Al₃Zr₄ (P6/mmm, #191), Oᵢ
functional: PBEsol + defect scattering theory
remark: not checked against measurements
direction-averaged residual resistivity per atomic percent in the dilute limit: 19.5 μΩ cm per at.%

OsSi (Pm-3m), interstitial Si
functional: RPBE + defect scattering theory
remark: not checked against measurements; a host atom left its site as it relaxed; spin-orbit coupling would change it
dρ_0/dc (c → 0): 14.8 μΩ cm per at.%

CoSi (P213), Al on Si's site
functional: r²SCAN + defect scattering theory
remark: not checked against measurements; only the initial slope, as a whole at.% may add far less; may not be converged with the cell's size
dρ_0/dc (c → 0): 61.6 μΩ cm per at.%

Mo (Im-3m), Ti on Mo's site
functional: LAK + defect scattering theory
dρ_0/dc (c → 0): 0.832 μΩ cm per at.%

Ru₂Si (Pnma, #62), Ru_{Si}
functional: RPBE + defect scattering theory
remark: not checked against measurements
direction-averaged residual resistivity per atomic percent in the dilute limit: 42.9 μΩ cm per at.%

aluminium (Fm3̄m, #225), Mo_{Al}
functional: RPBE + defect scattering theory
dρ_0/dc (c → 0): 7.53 μΩ cm per at.%

platinum monosilicide (Pnma, #62), Ni_{Pt}
functional: r²SCAN + defect scattering theory
remark: not checked against measurements; the crystal distorts easily, so it may depend on the cell; spin-orbit coupling would change it
direction-averaged residual resistivity per atomic percent in the dilute limit: 4.54 μΩ cm per at.%

wolfram (Im3̄m, #229), Mg_{W}
functional: LAK + defect scattering theory
remark: spin-orbit coupling would change it
dρ_0/dc (c → 0): 12.5 μΩ cm per at.%